{"formula": "La3ThW6O24", "sg": "P1", "xc": "HSEsol", "calculated band gap Eg [eV]": 2.20}
{"formula": "Hf2TiO6", "sg": "Pbcn", "xc": "hybrid DFT (HSE06)", "calculated band gap Eg [eV]": 5.12}
{"formula": "AgCd2InS4", "sg": "Cmmm", "xc": "hybrid DFT (HSE06)", "calculated band gap Eg [eV]": 0.78}
{"formula": "IrLiO₆Sr₂", "sg": "Cmc2₁", "xc": "hybrid DFT (HSE06)", "calculated band gap Eg [eV]": 0.48}
{"formula": "Al3As5O12", "sg": "R3", "xc": "hybrid DFT (HSE06)", "calculated band gap Eg [eV]": 5.04}
{"formula": "CuLiSe₄Y₂", "sg": "P2₁/c", "xc": "an optimally tuned hybrid with spin-orbit coupling", "calculated band gap Eg [eV]": 3.10}
{"formula": "Mg₆O₃₆TcV₁₁", "sg": "Cm", "xc": "hybrid DFT (HSE06)", "calculated band gap Eg [eV]": 2.02}
{"formula": "Na₃C₂₆(BH₄)₂", "sg": "P3", "xc": "hybrid DFT (HSE06)", "calculated band gap Eg [eV]": 0.00}
{"formula": "Al₂As₄CdTi", "sg": "I4̄", "xc": "DD-r2SCANH with spin-orbit coupling", "calculated band gap Eg [eV]": 1.52}
{"formula": "CsCu₂PS₄", "sg": "Pmn2₁", "xc": "hybrid DFT (HSE06)", "calculated band gap Eg [eV]": 2.65}
{"formula": "perovskite YGaO3", "sg": "Pnma", "xc": "hybrid DFT (HSE06)", "calculated band gap Eg [eV]": 5.82}
{"formula": "Lu3CuSiS7", "sg": "P63", "xc": "hybrid DFT (HSE06)", "calculated band gap Eg [eV]": 3.09}
{"formula": "As₂I₉Sb", "sg": "P1", "xc": "hybrid DFT (HSE06)", "calculated band gap Eg [eV]": 2.54}
{"formula": "orthorhombic BeN₂Si", "sg": "Pna2₁", "xc": "hybrid DFT (HSE06)", "calculated band gap Eg [eV]": 6.50}
{"formula": "N₂NaNb", "sg": "I4̄2d", "xc": "DFT (r2SCAN)", "calculated band gap Eg [eV]": 2.78}
{"formula": "AlO₃Pr", "sg": "I4/mcm", "xc": "hybrid DFT (HSE06)", "remark": "4f levels left out", "calculated band gap Eg [eV]": 4.64}
{"formula": "O₂Si", "sg": "P6/mmm", "xc": "DD-r2SCANH", "calculated band gap Eg [eV]": 10.34, "experiment": "O2Si (phase not stated): band gap = 9.0 eV (indirect)"}
{"formula": "α′-HfMo₂O₈", "xc": "hybrid DFT (HSE06)", "calculated band gap Eg [eV]": 4.88}
{"formula": "valentinite (O₃Sb₂)", "xc": "DD-r2SCANH with spin-orbit coupling", "calculated band gap Eg [eV]": 3.92, "experiment": "optical gap = 3.3 eV (orthorhombic)"}
{"formula": "Zn24Se6S17", "sg": "Pm", "xc": "hybrid DFT (HSE06)", "calculated band gap Eg [eV]": 2.76}
{"formula": "CCuSr", "sg": "P3̄m1", "xc": "DFT (r2SCAN)", "calculated band gap Eg [eV]": 0.00}
{"formula": "B₈N₈O₆Ti₃", "sg": "P3̄", "xc": "hybrid DFT (HSE06)", "calculated band gap Eg [eV]": 0.96}
{"formula": "Cr₂F₇Sn", "sg": "P2", "xc": "hybrid DFT (HSE06)", "calculated band gap Eg [eV]": 0.00}
{"formula": "Mn₇Pt₂₄Th", "sg": "Pm3̄m", "xc": "DFT (r2SCAN)", "calculated band gap Eg [eV]": 0.00}
{"formula": "trirutile Al₂O₆Te", "xc": "r2SCAN+rVV10", "calculated band gap Eg [eV]": 3.09}
{"formula": "Ca₅Ga₆O₂₄V₄", "sg": "I4₁22", "xc": "hybrid DFT (HSE06)", "calculated band gap Eg [eV]": 4.59}
{"formula": "AsHf₁₅O₃₂", "sg": "P1", "xc": "hybrid DFT (HSE06)", "calculated band gap Eg [eV]": 3.57}
{"formula": "Cr₄Mo₄Re₄Si₂₃", "sg": "C2", "xc": "DFT (r2SCAN)", "calculated band gap Eg [eV]": 0.33}
{"formula": "Ag₁₅Al₇Ga₈LaLiSe₃₂", "sg": "P1", "xc": "HSEsol", "calculated band gap Eg [eV]": 1.88}
{"formula": "CaClMgP", "sg": "P3̄m1", "xc": "hybrid DFT (HSE06)", "calculated band gap Eg [eV]": 2.88}
{"formula": "AuCsCu₅P₂", "sg": "P4/nmm", "xc": "DFT (r2SCAN)", "calculated band gap Eg [eV]": 0.00}
{"formula": "ZnGeO3", "sg": "C2/c", "xc": "G0W0 with spin-orbit coupling", "calculated band gap Eg [eV]": 4.60}